Calculated properties

Calculations on CaScTiP3O12 (R3c, no. 161) with r2SCAN+U yield a modulus of rigidity (G) of 56 GPa and an elastic modulus (E) of 147 GPa.
Calculations on maricite NiNaPO4 (Pnma, no. 62) with r2SCAN+U yield a bulk elastic modulus of 112 GPa.
With the study of a defect in HSE06 (with r2SCAN's lattice and size correction), we obtain for a substitutional Nb impurity at the Si site (Nb_Si) in 6H-SiC a donor ionisation energy E_C − E_D calculated with HSE06 of 0.76 eV, a HSE06 defect acceptor level above the VBM of 2.89 eV and a HSE06 ionization energy of the deepest defect level, measured from the nearer band edge of 0.76 eV.
With DFT-r2SCAN, we obtain for Dy3Co3Cu (Cmcm) a formation energy from the elements of -0.16 eV/atom.
Calculations on a (101) slab of BeAg2GeSe4 (I-4, no. 82) (another cut) with r2SCAN+rVV10 yield a surface energy of 0.54 J/m^2.
With DFT-r2SCAN, we obtain for the (221) surface of Mn3CoSi (P213) a surface energy of 1.92 J/m^2.
With DFT-r2SCAN, we obtain for PtCuS2 (Pmna, no. 53) a bulk elastic modulus of 106 GPa.
Calculations on GeSiO4 (I-4) with DFT-r2SCAN yield an elongation of the equilibrium morphology of 1.34, a flatness of the equilibrium crystal habit of 1, a Wulff-shape surface energy Σγ_hkl A_hkl/ΣA_hkl of 1.35 J/m^2 and a formation energy of a 5-nanometer particle of -2.201 eV/atom.